CO2 on the bare Cu2O(111) surface, associative (non-dissociative) adsorption at 0.81 nm⁻²
functional: HSE06-D3//r2SCAN+rVV10
remark: distant slab atoms move, so it may depend on the cell's size; the surface is metastable, as it has a lower form
adsorption energy E_ads (negative = exothermic): -0.36 eV

AsH3 on the bare Y2O3(111) surface, bixbyite structure, associative (non-dissociative) adsorption at 0.52 nm⁻²
functional: RPBE-D3//r2SCAN+rVV10
remark: not checked against measurements; at best metastable, as a reacted form is lower in r2SCAN+rVV10
adsorption energy E_ads (negative = exothermic): -0.52 eV